Computed values

According to r2SCAN, zirconium nickel boride (Zr3Ni20B6) [Fm-3m] (remark: without LO-TO splitting) has a top optical phonon of 527 cm⁻¹.